zinc-blende AlAs (space group F-43m), Li on Al's site, charge -2, no free-carrier scattering by PBEsol (partly with r²SCAN force constants) + T-matrix and Boltzmann transport (remark: the same calculation in r2SCAN missed its lab check on dopants that give free carriers; the defect's scattering is probably a little low; the change in the bonds probably reaches beyond the atoms calculated) → n$_{defect}$ for a 10% reduction in κ$_L$ at 300 K 5.3e+18 per cm³, n$_{defect}$ for a 50% reduction in κ$_L$ at 300 K 7.2e+19 per cm³
diamond cubic Si (space group Fd-3m), V on Si's site, charge -1, 2 unpaired electrons, no free-carrier scattering by r²SCAN + T-matrix and Boltzmann transport (remark: this method missed its lab check on dopants that give free carriers; leaves out scattering by the defect's spin or reorientation) → n$_{defect}$ for a 10% reduction in κ$_L$ at 300 K 5.3e+18 per cm³, n$_{defect}$ for a 50% reduction in κ$_L$ at 300 K 1.1e+20 per cm³
corundum (aluminum(III) oxide), iron substituting for aluminum (FeAl), uncharged, 5 unpaired electrons per defect, mean over crystal directions by HSE06 (partly with r²SCAN force constants) + T-matrix and Boltzmann transport (remark: the same calculation in r2SCAN missed its lab check; leaves out scattering by the defect's spin or reorientation) → n$_{defect}$ for a 10% reduction in κ$_L$ at 300 K 8.8e+19 per cm³
4H-carborundum (space group No. 186), sodium substituting for silicon (NaSi), 4H phase, silicon k position, q = -3, orientation-averaged, no scattering by free electrons or holes by HSE06 (partly with r²SCAN force constants) + T-matrix and Boltzmann transport (remark: the same calculation in r2SCAN missed its lab check on dopants that give free carriers; the defect's scattering is probably a little low; from a small supercell, whose images affect the defect strongly) → n$_{defect}$ for a 10% reduction in κ$_L$ at 300 K 5.2e+18 per cm³, n$_{defect}$ for a 50% reduction in κ$_L$ at 300 K 9.9e+19 per cm³
magnesium monoxide (space group No. 225), beryllium substituting for magnesium (BeMg), neutral, Be relaxed off-center by r²SCAN + T-matrix and Boltzmann transport (remark: this method missed its lab check) → n$_{defect}$ for a 10% reduction in κ$_L$ at 300 K 4.3e+19 per cm³, n$_{defect}$ for a 50% reduction in κ$_L$ at 300 K 7.8e+20 per cm³
zinc-blende GaP (space group F-43m), Sn on P's site, charge -1, no free-carrier scattering by HSE06 (partly with r²SCAN force constants) + T-matrix and Boltzmann transport (remark: the same calculation in r2SCAN missed its lab check on dopants that give free carriers; the defect's scattering is probably a little low) → n$_{defect}$ for a 10% reduction in κ$_L$ at 300 K 1.4e+18 per cm³, n$_{defect}$ for a 50% reduction in κ$_L$ at 300 K 3.3e+19 per cm³
beta-gallium sesquioxide, germanium substituting for gallium (GeGa), tetrahedral Ga site, +1 charge state, free-carrier scattering neglected, directionally averaged by HSE06 (partly with r²SCAN force constants) + T-matrix and Boltzmann transport (remark: the same calculation in r2SCAN missed its lab check on dopants that give free carriers; the defect's scattering is probably a little low) → n$_{defect}$ for a 10% reduction in κ$_L$ at 300 K 4.2e+20 per cm³
carbon (space group No. 227), oxygen at an interstitial site (O$_{\mathrm{i}}$), neutral charge state by PBEsol (partly with r²SCAN force constants) + T-matrix and Boltzmann transport (remark: the same calculation in r2SCAN missed its lab check; from a small supercell, whose images affect the defect strongly) → n$_{defect}$ for a 10% reduction in κ$_L$ at 300 K 4.7e+18 per cm³, n$_{defect}$ for a 50% reduction in κ$_L$ at 300 K 6.7e+19 per cm³
BN (space group F-43m), interstitial Mg, charge +2, no free-carrier scattering by HSE06 (partly with r²SCAN force constants) + T-matrix and Boltzmann transport (remark: the same calculation in r2SCAN missed its lab check on dopants that give free carriers; the defect's scattering is probably a little low; from a small supercell, whose images affect the defect strongly) → n$_{defect}$ for a 10% reduction in κ$_L$ at 300 K 2.7e+18 per cm³, n$_{defect}$ for a 50% reduction in κ$_L$ at 300 K 4.2e+19 per cm³
wurtzite beryllium monoxide, zinc substituting for beryllium (ZnBe), neutral defect, directionally averaged by HSE06 (partly with r²SCAN force constants) + T-matrix and Boltzmann transport (remark: the same calculation in r2SCAN missed its lab check) → n$_{defect}$ for a 10% reduction in κ$_L$ at 300 K 6.7e+18 per cm³, n$_{defect}$ for a 50% reduction in κ$_L$ at 300 K 8.7e+19 per cm³
zinc-blende GaSb (space group F-43m), C on Sb's site, charge -1, no free-carrier scattering by r²SCAN + T-matrix and Boltzmann transport (remark: this method missed its lab check on dopants that give free carriers; the defect's scattering is probably a little low) → n$_{defect}$ for a 10% reduction in κ$_L$ at 300 K 1.2e+19 per cm³, n$_{defect}$ for a 50% reduction in κ$_L$ at 300 K 1.7e+20 per cm³
beta-trisilicon tetranitride, beryllium substituting for silicon (BeSi), charge state -2, free-carrier scattering neglected, directionally averaged by r²SCAN + T-matrix and Boltzmann transport (remark: this method missed its lab check on dopants that give free carriers; the defect's scattering is probably a little low; the change in the bonds probably reaches beyond the atoms calculated; this method makes the pure crystal's conductivity far too high; a defect's relative effect may be much too large) → n$_{defect}$ for a 10% reduction in κ$_L$ at 300 K 3.5e+19 per cm³, n$_{defect}$ for a 50% reduction in κ$_L$ at 300 K 5.8e+20 per cm³
monoclinic hafnium(IV) oxide (space group No. 14), carbon substituting for oxygen (CO), O_3c site, defect charge -2, scattering by carriers omitted, directional average by PBEsol (partly with r²SCAN force constants) + T-matrix and Boltzmann transport (remark: the same calculation in r2SCAN missed its lab check on dopants that give free carriers; the defect's scattering is probably a little low; the host's anharmonic force constants fit less well than usual) → n$_{defect}$ for a 10% reduction in κ$_L$ at 300 K 4.9e+19 per cm³, n$_{defect}$ for a 50% reduction in κ$_L$ at 300 K 8.6e+20 per cm³
diamond-cubic Ge (space group Fd-3m), Ti on Ge's site, neutral by r²SCAN + T-matrix and Boltzmann transport (remark: this method missed its lab check) → n$_{defect}$ for a 10% reduction in κ$_L$ at 300 K 8.1e+18 per cm³, n$_{defect}$ for a 50% reduction in κ$_L$ at 300 K 1.6e+20 per cm³
zinc-blende Ge$_{0.5}$Si$_{0.5}$, carbon substituting for silicon (CSi), ordered host, defect in charge state 0 by r²SCAN + T-matrix and Boltzmann transport (remark: this method missed its lab check; the real, disordered material conducts heat much less well) → n$_{defect}$ for a 10% reduction in κ$_L$ at 300 K 2e+19 per cm³, n$_{defect}$ for a 50% reduction in κ$_L$ at 300 K 3.9e+20 per cm³
IGZO (space group No. 160), silicon substituting for indium (SiIn), orientationally averaged, ordered configuration, +1 charge state, without scattering by free carriers by PBEsol (partly with r²SCAN force constants) + T-matrix and Boltzmann transport (remark: the same calculation in r2SCAN missed its lab check on dopants that give free carriers; the defect's scattering is probably a little low; the real, disordered material conducts heat much less well) → n$_{defect}$ for a 10% reduction in κ$_L$ at 300 K 8.4e+19 per cm³
wurtzite gallium mononitride, gadolinium substituting for gallium (GdGa), neutral defect, directionally averaged by r²SCAN + T-matrix and Boltzmann transport (remark: this method missed its lab check) → n$_{defect}$ for a 10% reduction in κ$_L$ at 300 K 2.8e+18 per cm³, n$_{defect}$ for a 50% reduction in κ$_L$ at 300 K 5.7e+19 per cm³
ZB indium monophosphide, niobium substituting for indium (NbIn), neutral defect with 2 unpaired electrons by HSE06 (partly with r²SCAN force constants) + T-matrix and Boltzmann transport (remark: the same calculation in r2SCAN missed its lab check; leaves out scattering by the defect's spin or reorientation; from a small supercell, whose images affect the defect strongly) → n$_{defect}$ for a 10% reduction in κ$_L$ at 300 K 1.4e+19 per cm³, n$_{defect}$ for a 50% reduction in κ$_L$ at 300 K 2e+20 per cm³
cubic diindium trioxide, fluorine substituting for oxygen (FO), charge state +1, free-carrier scattering neglected by r²SCAN + T-matrix and Boltzmann transport (remark: this method missed its lab check on dopants that give free carriers; the defect's scattering is probably a little low; the change in the bonds probably reaches beyond the atoms calculated) → n$_{defect}$ for a 10% reduction in κ$_L$ at 300 K 4.5e+20 per cm³
w-aluminium nitride, germanium substituting for aluminum (GeAl), charge state +1, free-carrier scattering neglected, directionally averaged by PBEsol (partly with r²SCAN force constants) + T-matrix and Boltzmann transport (remark: the same calculation in r2SCAN missed its lab check on dopants that give free carriers; the defect's scattering is probably a little low) → n$_{defect}$ for a 10% reduction in κ$_L$ at 300 K 9.1e+18 per cm³, n$_{defect}$ for a 50% reduction in κ$_L$ at 300 K 1.3e+20 per cm³
zinc-blende gallium monoarsenide (space group No. 216), oxygen at an interstitial site (O$_{\mathrm{i}}$), neutral charge state by r²SCAN + T-matrix and Boltzmann transport (remark: this method missed its lab check; rough, as an atom is too loosely held to be harmonic; its structure depends on the supercell's size) → n$_{defect}$ for a 10% reduction in κ$_L$ at 300 K 2.1e+19 per cm³, n$_{defect}$ for a 50% reduction in κ$_L$ at 300 K 3.1e+20 per cm³
zinc-blende BP (space group F-43m), W on B's site, charge -1, no free-carrier scattering by HSE06 (partly with r²SCAN force constants) + T-matrix and Boltzmann transport (remark: the same calculation in r2SCAN missed its lab check on dopants that give free carriers; from a small supercell, whose images affect the defect strongly) → n$_{defect}$ for a 10% reduction in κ$_L$ at 300 K 9.2e+17 per cm³, n$_{defect}$ for a 50% reduction in κ$_L$ at 300 K 1.7e+19 per cm³
cubic BAs (space group F-43m), Si on As's site, charge -1, no free-carrier scattering by r²SCAN + T-matrix and Boltzmann transport (remark: this method missed its lab check on dopants that give free carriers) → n$_{defect}$ for a 10% reduction in κ$_L$ at 300 K 1e+18 per cm³, n$_{defect}$ for a 50% reduction in κ$_L$ at 300 K 1.2e+19 per cm³